Simulation summary

- Ga<sub>4</sub>Zr<sub>5</sub> in P6<sub>3</sub>/mcm: r2SCAN meta-GGA net magnetic moment μ 0.0 Bohr magnetons per atom
- Cr<sub>2</sub>K<sub>2</sub>GeS<sub>6</sub> in C2/m: r2SCAN meta-GGA net magnetic moment μ 0.0 Bohr magnetons per atom
- RhMn<sub>2</sub>Se<sub>4</sub> in C2/m: r2SCAN meta-GGA net magnetic moment μ 0.0 Bohr magnetons per atom
- VCr<sub>2</sub>O<sub>6</sub> in P4<sub>2</sub>/mnm: r2SCAN+U net magnetic moment μ 0.6 Bohr magnetons per atom
- Fe<sub>2</sub>MnMo in F-43m: r2SCAN meta-GGA net magnetic moment μ 1.5 Bohr magnetons per atom
- U<sub>3</sub>K<sub>3</sub>GeS<sub>8</sub> in R-3m: r2SCAN+rVV10 net magnetic moment μ 0.5 Bohr magnetons per atom
- CuPt<sub>4</sub>Mn<sub>3</sub> in Pmmm: r2SCAN meta-GGA net magnetic moment μ 0.6 Bohr magnetons per atom
- Cr<sub>3</sub>In<sub>2</sub>F<sub>8</sub> in P-1: r2SCAN+U+rVV10 net magnetic moment μ 0.0 Bohr magnetons per atom
- MnPtZn4 in Cmmm: r2SCAN meta-GGA net magnetic moment μ 0.0 Bohr magnetons per atom
- NiPb<sub>2</sub>TeO<sub>6</sub> in Fm-3m: r2SCAN+U net magnetic moment μ 0.0 Bohr magnetons per atom
- V2FeGe in P21/m: r2SCAN meta-GGA net magnetic moment μ 0.6 Bohr magnetons per atom
- Sn<sub>7</sub>Co<sub>2</sub>Ca<sub>6</sub> in C2/m: r2SCAN meta-GGA net magnetic moment μ 0.0 Bohr magnetons per atom
- Rh<sub>4</sub>Co<sub>3</sub> in I4/mmm: r2SCAN meta-GGA net magnetic moment μ 1.4 Bohr magnetons per atom
- Mn3Rh3Se8 in R-3m: r2SCAN meta-GGA net magnetic moment μ 0.3 Bohr magnetons per atom
- Mn<sub>8</sub>CaS<sub>16</sub> in P-3m1: r2SCAN+rVV10 net magnetic moment μ 1.0 Bohr magnetons per atom
- Ti<sub>4</sub>CSb<sub>2</sub> in I4/mmm: r2SCAN meta-GGA net magnetic moment μ 0.0 Bohr magnetons per atom
- ScY<sub>2</sub>Ca in R3m: r2SCAN meta-GGA net magnetic moment μ 0.0 Bohr magnetons per atom
- AlPt<sub>6</sub>Ni<sub>8</sub> in P-1: r2SCAN meta-GGA net magnetic moment μ 0.5 Bohr magnetons per atom
- Mn4GaC2As in P-6m2: r2SCAN meta-GGA net magnetic moment μ 0.0 Bohr magnetons per atom
- ZnIrNiFe in I-4m2: r2SCAN meta-GGA net magnetic moment μ 1.1 Bohr magnetons per atom
- IrKTeO<sub>6</sub> in Imma: r2SCAN meta-GGA net magnetic moment μ 0.0 Bohr magnetons per atom
- RuSr<sub>2</sub>Rb<sub>3</sub>O<sub>6</sub> in C2/m: r2SCAN meta-GGA net magnetic moment μ 0.0 Bohr magnetons per atom
- SnFe<sub>6</sub>La<sub>12</sub> in Im-3: r2SCAN meta-GGA net magnetic moment μ 0.0 Bohr magnetons per atom
- NaMoF4 in P21/c: r2SCAN+U net magnetic moment μ 0.0 Bohr magnetons per atom
- Pd<sub>15</sub>Fe<sub>4</sub>Te in P4/mmm: r2SCAN meta-GGA net magnetic moment μ 0.9 Bohr magnetons per atom
- PdMgBa<sub>6</sub> in Amm2: r2SCAN meta-GGA net magnetic moment μ 0.0 Bohr magnetons per atom
- Ir<sub>4</sub>Ru<sub>2</sub>Ni<sub>3</sub> in C2/m: r2SCAN meta-GGA net magnetic moment μ 0.0 Bohr magnetons per atom
- LiCoUS3 in P21/m: r2SCAN meta-GGA net magnetic moment μ 0.0 Bohr magnetons per atom
- RbCa(CO3)2 in C2/c: r2SCAN meta-GGA net magnetic moment μ 0.1 Bohr magnetons per atom
- Y2CrTiO6 in P21/c: r2SCAN+U net magnetic moment μ 0.0 Bohr magnetons per atom
- CoCaC<sub>2</sub> in Cc: r2SCAN meta-GGA net magnetic moment μ 0.2 Bohr magnetons per atom
- Y2CoIrGa in Imm2: r2SCAN meta-GGA net magnetic moment μ 0.2 Bohr magnetons per atom